First-principles data

With rev-vdW-DF2//r²SCAN+rVV10, we obtain for tricarbonyl(trimethylenemethane)ruthenium adsorbed on a full inhibitor layer of bis(dimethylamino)dimethylsilane (bound by SiMe2(NMe2)2 + H* → SiC4H12N* + C2H7N; 1.7 per nm²) on non-crystalline HfO₂ with 6.7 surface OH groups per square nanometer (1.19 nm² cell) (remark: not checked against measurements; one patch of a glass that a learned potential made) a molecular adsorption energy (negative if bound) of -0.39 eV.
Calculations on tetrakis(dimethylamido)molybdenum adsorbed on a full inhibitor layer of bis(dimethylamino)dimethylsilane (bound by SiMe2(NMe2)2 → SiC4H12N* + C2H6N*; 1.1 per nm²), less one molecule per cell, on bare TiN(100) (1.78 nm² cell) with rev-vdW-DF2//r²SCAN+rVV10 (remark: not checked against measurements) yield a molecular adsorption energy (negative if bound) of -2.56 eV.
With r²SCAN+rVV10, we obtain for MoCl5 adsorbed on a full inhibitor layer of (tert-butyl)(dimethylamino)dimethylsilane (bound by SiMe2(tBu)(NMe2) + H* → SiC6H15* + C2H7N; 2.1 per nm²) on non-crystalline SiO₂ with 4.1 surface OH groups per square nanometer (1.45 nm² cell) (remark: not checked against measurements; one patch of a glass that a learned potential made; the slab has a lower form) a molecular adsorption energy (negative if bound) of -0.71 eV.
Calculations on MoCl5 adsorbed on a full inhibitor layer of 1,2,4-triazole (bound by triazole → C2H3N3*; 2.6 per nm²), less one molecule per cell, on clean Mo(110) surface (1.54 nm² cell) with optB88-vdW//r²SCAN+rVV10 (remark: not checked against measurements) yield a molecular adsorption energy (negative if bound) of -6.50 eV.
With r²SCAN+rVV10, we obtain for MoO2Br2 adsorbed on a full inhibitor layer of bis(dimethylamino)dimethylsilane (bound by SiMe2(NMe2)2 + H* → SiC4H12N* + C2H7N; 1.8 per nm²), less one molecule per cell, on non-crystalline Al₂O₃ with 7.2 surface OH groups per square nanometer (1.11 nm² cell) (remark: not checked against measurements; includes a rearrangement of the surface; one patch of a glass that a learned potential made; the slab has a lower form) a molecular adsorption energy (negative if bound) of -1.56 eV.
With r²SCAN+rVV10, we obtain for trimethylaluminium adsorbed on a full inhibitor layer of aniline (bound by aniline → C6H6N* + ½ H2; 1.9 per nm²) on clean Ru(0001) surface (1.57 nm² cell) (remark: not checked against measurements) a molecular adsorption energy (negative if bound) of -1.56 eV.
Calculations on HfCl4 adsorbed on a full inhibitor layer of trimethoxy(propyl)silane (bound by Si(nPr)(OMe)3 + H* → SiC5H13O2* + CH4O; 2.3 per nm²) on hydroxylated monoclinic ZrO2(-111), with 4.5 bridging OH per nm² (1.33 nm² cell) with r²SCAN+rVV10 (remark: not checked against measurements; includes a rearrangement of the surface) yield a molecular adsorption energy (negative if bound) of -0.42 eV.
Calculations on 1-octanethiol adsorbed on clean W(110) surface (1.48 nm² cell) with rev-vdW-DF2//r²SCAN+rVV10 (remark: this method missed its lab check on desorption) yield a molecular adsorption energy (negative if bound) of -2.27 eV.
Calculations on (cyclopentadienyl)tris(dimethylamido)hafnium adsorbed on a full inhibitor layer of CF3COOH (bound by CF3COOH → C2O2F3* + ½ H2; 6.1 per nm²), less one molecule per cell, on clean Cu(111) surface (1.48 nm² cell) with optB88-vdW//r²SCAN+rVV10 (remark: not checked against measurements; the adsorbed precursor is ionized, so this holds only at about one per cell) yield a molecular adsorption energy (negative if bound) of -1.31 eV.
Calculations on tricarbonyl(trimethylenemethane)ruthenium adsorbed on a full inhibitor layer of bis(dimethylamino)dimethylsilane (bound by SiMe2(NMe2)2 + H* → SiC4H12N* + C2H7N; 1.4 per nm²), less one molecule per cell, on Cu₂O(100) with 5.6 bridging OH/nm² (model of native copper oxide) (1.43 nm² cell) with HSE06-D3(BJ)//r²SCAN+rVV10 (remark: not checked against measurements) yield a molecular adsorption energy (negative if bound) of -0.78 eV.
Calculations on H2 adsorbed on a full inhibitor layer of bis(dimethylamino)dimethylsilane (bound by SiMe2(NMe2)2 + H* → SiC4H12N* + C2H7N; 2.0 per nm²) on β-Si₃N₄(0001) with 6.0 OH/nm² and 6.0 NH/nm² (1.50 nm² cell) with r²SCAN+rVV10 (remark: this method missed its lab check on layers' densities and losses; the slab has a lower form) yield a molecular adsorption energy (negative if bound) of -0.03 eV.
With optB88-vdW//r²SCAN+rVV10, we obtain for (dimethylamino)trimethylsilane adsorbed on bare Co(0001) (0.84 nm² cell) (remark: not checked against measurements) a molecular adsorption energy (negative if bound) of -0.97 eV.